With r²SCAN+rVV10, we obtain for a free-standing (010) film of 6 cation layers cut from antipolar orthorhombic (Pbca) HfO2 (indexed on a 10.0 × 5.2 × 5.0 Å cell, bare) (remark: not checked against measurements) an effective CN in cation plane 1, numbered from the surface inward and averaged over both faces of 5.2, an effective CN in cation plane 2, numbered from the surface inward and averaged over both faces of 6.7 and an effective CN in cation plane 3, numbered from the surface inward and averaged over both faces of 6.9.

Calculations on a slab model of the orthorhombic Pca21 ZrO2 (100) surface (free-standing, 6 cation layers) (c-axis polarization, NH-for-O substitution on both sides of the slab (2 per side, cell area 26 Å²)) with r²SCAN+rVV10 (remark: not checked against measurements) yield an effective CN in cation plane 1, numbered from the surface inward and averaged over both faces of 4.9, an effective CN in cation plane 2, numbered from the surface inward and averaged over both faces of 6.5 and an effective CN in cation plane 3, numbered from the surface inward and averaged over both faces of 6.7.